Simulation summary

We ran SevenNet-0 (machine-learned potential) on orthorhombic In4P3Sb [Amm2] (+2.4% uniaxial strain parallel to [010]) and found that its strain energy per atom is 2.259 meV/atom and its longitudinal stress in uniaxial tension (+) or compression (−) is 1.027 GPa.
We ran SCAN on a freestanding sheet of bismuth(III) telluride (under an in-plane biaxial strain of -1%) and found that its strain energy per atom is 1.883 meV/atom and its avg. in-plane σ2D (tension > 0) is -0.752 N/m.
When LuScO2Br2 [P4mm] (-3.6% biaxial strain in the (001) plane) is calculated with PBE+D3(BJ), the strain energy per atom is 31.90 meV/atom and the average of the two in-plane principal stresses (tension taken as positive) is -7.984 GPa.
When trigonal Cd4TeSSe2 [P3m1] ((0001) in-plane biaxial strain of -3%) is calculated with Stillinger-Weber (force field), the strain energy per atom is 17.31 meV/atom and the average of the two in-plane principal stresses (tension taken as positive) is -3.446 GPa.
When a sheet of MoReS4 (+6% biaxial strain in its plane) is calculated with MACE-MPA-0 (machine-learned potential), the strain energy per atom is 115.9 meV/atom and the avg. in-plane σ2D (tension > 0) is 8.772 N/m.
We ran MACE-MPA-0 (machine-learned potential) on monoclinic CrTiCN [Cm] (+3% biaxial strain parallel to (001), zero out-of-plane strain) and found that its strain energy per atom is 23.18 meV/atom and its average of the two in-plane principal stresses (tension taken as positive) is 13.44 GPa.
When CdI2-type magnesium iodide ((0001) in-plane biaxial strain of -1.2%) is calculated with CHGNet 0.3.0+D3(BJ) (machine-learned potential), the strain energy per atom is 0.970 meV/atom and the average of the two in-plane principal stresses (tension taken as positive) is -0.420 GPa.
When hexagonal MnFeAs [P-62m] ((10-10) in-plane biaxial strain of +1.5%) is calculated with PET-OMat-S (machine-learned potential), the strain energy per atom is 3.710 meV/atom and the average of the two in-plane principal stresses (tension taken as positive) is 2.870 GPa.